{"compound": "C-on-S substitutional defect in suspended monolayer 2H-MoS2 subjected to 2% equibiaxial tension", "method": "HSE06", "remark": "not checked against measurements", "formation energy when neutral (from graphite and α-S) [eV]": 3.95}
{"compound": "K_ad on free-standing ML 2H-WSe2", "method": "HSE06", "remark": "depends on the cell's size; not checked against measurements", "formation energy when neutral (from bcc K) [eV]": -0.06}